Simulation summary

Cs3BaSr2Cl9 (space group P-3m1)
functional: r2SCAN+rVV10
enthalpy of formation: -2.7 eV/atom

C$_{13}$H$_9$N$_3$O$_5$ (space group P2$_1$)
functional: r2SCAN+rVV10
average volume of carbon atoms by Bader partitioning: 9.7 Å^3
average volume of hydrogen atoms by Bader partitioning: 5.4 Å^3
average volume of oxygen atoms by Bader partitioning: 16.1 Å^3
average volume of nitrogen atoms by Bader partitioning: 9.0 Å^3

LaRhSi (space group P2$_1$/c)
functional: r2SCAN
silicon electric field gradient (V$_{zz}$): -4.40 ×10²¹ V/m²
EFG asymmetry parameter η at the Si site: 0.87

Pd$_2$PtAu (space group R$\bar{3}$m)
functional: r2SCAN
Curie temperature (Tc): 155 K
magnetic ordering temperature in the mean-field approximation: 211 K
Θ$_{CW}$: 210 K
width of the magnon spectrum: 516 meV

Sr$_2$BeZrS$_5$ (space group Cmc2$_1$)
functional: r2SCAN
average volume of strontium atoms by Bader partitioning: 18.3 Å^3
average volume of beryllium atoms by Bader partitioning: 2.2 Å^3
average volume of zirconium atoms by Bader partitioning: 12.5 Å^3
average volume of sulfur atoms by Bader partitioning: 29.8 Å^3

CeSmHo2N4 (space group P2/m)
functional: r2SCAN
total magnetisation with the Sm and Ho 4f moments omitted: 0.00 μB per formula unit

C17H14FeO3 (space group P-1)
functional: r2SCAN+rVV10
ΔE$_{hull}$: 218 meV per atom
cohesive energy E$_c$: 5.21 eV/atom
density ρ: 1.60 g/cm3

ε-iron oxyhydroxide (space group Pmn2$_1$)
functional: r2SCAN+U
electron DOS mass m$_{de}$: 10 m_0
effective density of states in the conduction band at 300 K: 7.9e+20 per cm³
ΔE to next CB (same spin): 0.30 eV
effective hole mass: 1.3 m_0
hole DOS effective mass: 1.9 m_0
effective valence band density of states (300 K): 6.7e+19 per cm³